| formula | symmetry | theory | total magnetic moment per atom [μ_B/atom] |
|---|---|---|---|
| iron osmium iridium germanide (FeOsIrGe) | F4̄3m | DFT-r2SCAN | 1.11 |
| Sr₃YAlNb₄SiO₁₄ | P2₁ | SCAN | 0.00 |
| MgZnSiO₄ | Imma | DFT-r2SCAN | 0.00 |
| zinc beryllium telluride (Zn₂BeTe₃) | Cmc2₁ | r2SCAN+rVV10 | 0.00 |
| CaMg₂PN | Imma | DFT-r2SCAN | 0.00 |
| tantalum nickel telluride (TaNi₆Te₂) | Cmmm | DFT-r2SCAN | 0.00 |
| BeS | P42/mnm | DFT-r2SCAN | 0.00 |
| Zn₃Si₈N₁₀ | P2₁/m | DFT-r2SCAN | 0.00 |
| titanium cadmium boride (Ti₂Cd₂B₃) | P3̄m1 | r2SCAN+rVV10 | 0.00 |
| K₂Mo₆Se₃S₃ | P3̄ | r2SCAN+rVV10 | 0.00 |
| zinc tin phosphide (ZnSnP₂) | P3̄m1 | r2SCAN+rVV10 | 0.00 |
| calcium tin telluride (CaSnTe₂) | R3̄m | DFT-r2SCAN | 0.00 |
| Tl₂CN₂ | I4/mmm | r2SCAN+rVV10 | 0.00 |
| Co4Pt5 | I4/mmm | DFT-r2SCAN | 1.12 |
| Ti₁₀Si₃B₁₇ | Cmcm | DFT-PBEsol | 0.00 |
| intermetallic CaMgPd | Pnma | DFT-r2SCAN | 0.00 |
| titanium niobium oxide (Ti₂NbO₆) | P4₂/mnm | r2SCAN+U | 0.11 |
| chromium niobium oxide (CrNbO₄) | Pbcn | r2SCANh | 0.00 |
| Ti₂Mo₇CuGe₅C₆ | P31m | DFT-r2SCAN | 0.00 |
| Ba₂₆LuO₂₆N | Fm3̄m | r2SCAN0 | 0.00 |
| V2O5 | Cc | DFT-r2SCAN | 0.00 |
| LaAgAlTaO₆ | F4̄3m | DFT-HSE06 | 0.00 |
| barium scandium gallium selenide (Ba₂ScGaSe₅) | Cmc2₁ | DFT-r2SCAN | 0.00 |
| zirconium cobalt phosphide (Zr₄CoP) | P4/mcc | DFT-r2SCAN | 0.00 |
| rock-salt LaTe | Fm3̄m | DFT-r2SCAN | 0.00 |
| zirconium telluride (Zr₇Te₆) | Immm | r2SCAN+rVV10 | 0.00 |
| tantalum ruthenium aluminum germanide (Ta₂Ru₈Al₇Ge) | Amm2 | revTPSS | 0.00 |
| stannite Cu₂HgSiTe₄ | I4̄2m | DFT-PBEsol | 0.00 |
| BaGeO3 | P21/c | DFT-r2SCAN | 0.00 |
| Nb₁₁WSi₁₁B | Amm2 | DFT-r2SCAN | 0.00 |
| MoSi₂N₄ | P6₃/mmc | DFT-r2SCAN | 0.00 |
| CaBePH | P3m1 | DFT-HSE06 | 0.00 |